Calculated properties

- zincblende gallium phosphide [#216], Pt substitutional on Ga, charge -2, spin 1/2, about Cs symmetry, nucleus: P with 1 Pt at 2.32 Å and 3 Ga at 2.33 to 2.34 Å, 2.32 Å from the atom with the most spin: HSE06 (remark: the isotropic part lacks core polarization) principal ³¹P hyperfine value (smallest in size) 383 MHz, principal ³¹P hyperfine value (middle in size) 384 MHz, principal ³¹P hyperfine value (largest in size) 544 MHz